Computed values

Pd5TlAs in P4/mmm, No. 123, (100)-oriented surface, Pd3As termination above Pd2Tl
functional: r²SCAN
work function: 4.89 eV